compound  symmetry  theory  result
VOTe  Pmmn  r2SCAN+rVV10  magnetic moment 0.50 Bohr magnetons per atom
K2TlInSe4  I-4, #82  HSE06 hybrid DFT  calculated band gap 1.68 eV
Co5(TeO3)4Cl2  C2/c, #15  r2SCAN+U+rVV10  magnetic moment 0.00 Bohr magnetons per atom
Zr4Cr  I4/m, #87  r2SCAN meta-GGA  Fermi-level DOS projected onto Zr 4d orbitals (per eV per Zr atom) 1.16; Fermi-level DOS projected onto Cr 3d orbitals (per eV per Cr atom) 0.52
HfNbS4  C2/m, #12  r2SCAN+rVV10  optical dielectric constant (real part, 633 nm) 8.2; optical dielectric constant (imaginary part, 633 nm) 8.5
SrYMgIn  P4mm, #99  r2SCAN meta-GGA  volume-specific absorption cross-section σ_abs/V of a small sphere in H₂O (400–700 nm) 23 μm²/μm³; volume-specific absorption cross-section σ_abs/V of a small sphere in H₂O (700–1350 nm) 6.0 μm²/μm³
Ba2Ca(BO3)2  R-3m, #166  r2SCAN meta-GGA  formation energy from the elements -3.10 eV atom⁻¹
C14H16CdI2N4O2  C2/c, #15  r2SCAN+rVV10  formation energy from the elements -0.23 eV atom⁻¹
Rh4Zn3Sn  R-3m, #166  r2SCAN meta-GGA  interband ε_2 at 3 eV 10; interband ε_2 at 5 eV 4.5
CrHf3Se8  R-3m, #166  r2SCAN+rVV10  max. atomic-sphere spin moment m_s 2.84 μB
MnIrGe  P-62m  r2SCAN meta-GGA  d_NN(Ir–Ge) 2.45 angstrom; d_NN(Mn–Ge) 2.67 angstrom
CaRh4As2  P4_2/mnm, #136  r2SCAN meta-GGA  Fermi-level density of states 0.51 per eV per atom
SrPdAgIn  R3m  r2SCAN meta-GGA  d_NN(Pd–In) 2.73 angstrom; d_NN(Ag–In) 2.82 angstrom; d_NN(Sr–Pd) 3.08 angstrom
Rb2CdI2Cl2  I4/mmm, #139  r2SCAN+rVV10  calculated minimum direct energy gap 2.82 eV; calculated E_g^SOC 2.53 eV
RbInGa2Cl8  P-3, #147  r2SCAN+rVV10  formation energy from the elements -1.53 eV atom⁻¹
Ti3Nb3Sb2  Pmm2  r2SCAN meta-GGA  second-order elastic constant C44 17.0 GPa; second-order elastic constant C55 48.6 GPa; second-order elastic constant C66 38.1 GPa
weberite-type Ag2NiGaF7  -  r2SCAN+U  main component V_zz of the EFG tensor at Ni -2.57 ×10²¹ V/m²; η of the EFG at Ni 0.05; absolute value of the nuclear quadrupole coupling constant of nickel 10.1 MHz; Ni NQR frequency ν_NQR (highest line) 5.03 MHz; main component V_zz of the EFG tensor at Ga 1.38 ×10²¹ V/m²; η of the EFG at Ga 0.32
LaMgIn2Al  I-4m2, #119  r2SCAN meta-GGA  mean atoms-in-molecules (AIM) charge on La 1.39 e; mean atoms-in-molecules (AIM) charge on Mg 1.47 e; mean atoms-in-molecules (AIM) charge on In -1.56 e; mean atoms-in-molecules (AIM) charge on Al 0.27 e
Ba5Pd2AlO11  Pnma, #62  r2SCAN meta-GGA  d_NN(Al–O) 1.73 angstrom; d_NN(Pd–O) 1.93 angstrom; d_NN(Ba–O) 2.52 angstrom
Zr6RhP2  P-62m, #189  r2SCAN meta-GGA  Fermi-level density of states 0.93 per eV per atom
Sr2Sn(OH)8  P2_1/c, #14  r2SCAN+rVV10  n(H 1s) per atom summed over filled states 0.3; centre of gravity of the occupied H 1s states with respect to the top of the valence band -4.84 eV
La4ScPd15  P4/mmm, #123  r2SCAN meta-GGA  n(La 5d) per atom summed over filled states 2.2; lanthanum 5d band centre (filled states only, Fermi level at zero) -2.98 eV; n(La 4f) per atom summed over filled states 0.3; lanthanum 4f band centre (filled states only, Fermi level at zero) -2.46 eV; n(Sc 3d) per atom summed over filled states 1.6; scandium 3d band centre (filled states only, Fermi level at zero) -2.60 eV
Ti2CrRu  P4/mmm, #123  r2SCAN meta-GGA  absolute value of the nuclear quadrupole coupling constant of chromium 2.97 MHz; Cr NQR frequency ν_NQR (highest line) 1.48 MHz; main component V_zz of the EFG tensor at Ru 1.15 ×10²¹ V/m²; η of the EFG at Ru 0.00; absolute value of the nuclear quadrupole coupling constant of ruthenium 12.8 MHz; Ru NQR frequency ν_NQR (highest line) 3.83 MHz
KTl3U2Te6  C2/m, #12  HSE06 hybrid DFT  calculated band gap 1.05 eV
CsRhMo2O8  P-3m1, #164  r2SCAN shifted to the HSE06 gap  direct absorption edge (α = 1 μm⁻¹) 3.62 eV; calculated absorption onset relative to the band gap 0.16 eV; direct absorption edge (α = 10 μm⁻¹) 3.62 eV; optical absorption coefficient for vertical transitions at a wavelength of 589 nm 0.00 per μm; limiting efficiency of a 0.5-micrometre-thick solar cell based on the direct absorption spectrum 0.8 %
Yb2Ga  Pnma, #62  r2SCAN meta-GGA  reflectance at a wavelength of 450 nm 55 %; reflectance at a wavelength of 550 nm 55 %; reflectance at a wavelength of 633 nm 53 %; reflectance at a wavelength of 650 nm 53 %
C8H24Cl2CuN4O8  P-1  r2SCAN+rVV10  Cu magnetic moment 0.60 μB
ScHfZrIn  P4/nmm  r2SCAN meta-GGA  main component V_zz of the EFG tensor at In 6.01 ×10²¹ V/m²; η of the EFG at In 0.00; absolute value of the nuclear quadrupole coupling constant of indium 112 MHz; In NQR frequency ν_NQR (highest line) 18.7 MHz
Co2FeF6  P4_2/mnm, #136  r2SCAN+U  max. atomic-sphere spin moment m_s 3.46 μB; mean spin-splitting energy over the uppermost 1 eV of the occupied bands 0.011 eV; mean spin-splitting energy over the first 1 eV of the unoccupied bands 0.010 eV; E(best non-AM order) − E(best AM order) 2.4 meV per magnetic atom
C9H10BrIO  P-1, #2  r2SCAN+rVV10 shifted to the HSE06 gap  direct absorption edge (α = 1 μm⁻¹) 4.06 eV; calculated absorption onset relative to the band gap 0.45 eV; direct absorption edge (α = 10 μm⁻¹) 4.40 eV; optical absorption coefficient for vertical transitions at a wavelength of 589 nm 0.00 per μm; limiting efficiency of a 0.5-micrometre-thick solar cell based on the direct absorption spectrum 0.3 %
Ba3Zn2In3  Cmcm, #63  r2SCAN meta-GGA  unscreened Drude plasma energy 2.48 eV; smallest eigenvalue of the unscreened plasma frequency tensor 1.91 eV; lowest-energy plasmon 9.44 eV; opaque-surface solar absorptance α_sol 48 %; visible light transmittance of a 10 nm film 30 %; hyperbolic spectral bandwidth Δ(ħω) 0.00 eV
Pd8Al2Si  C2/m  r2SCAN meta-GGA  Fermi-level density of states 0.32 per eV per atom